{"compound": "Zn4Pt4La3", "space_group": "C2/m, monoclinic", "system": "Ga substitutional on Zn, 1 in 12", "method": "N12", "remark": "doubtful: it includes the strain energy of another functional's geometry", "substitution energy [eV]": -0.56}
{"compound": "CoPt3", "space_group": "Pm-3m", "system": "Sn substituting for Co, 1 in 8", "method": "MACE-MPA-0 (machine-learned potential)", "substitution energy [eV]": -0.84}
{"compound": "Cd3ZnSeTe3", "space_group": "Pmm2", "system": "Ga substituting for Cd (next to 1 Se and 3 Te), 1 in 12", "method": "r²SCAN", "remark": "doubtful", "substitution energy [eV]": 1.14}
{"compound": "Sn4GeSi7", "space_group": "P1, triclinic", "system": "Ga substitutional on Sn (site 2 of 4), 1 in 12", "method": "HSE", "substitution energy [eV]": -0.30}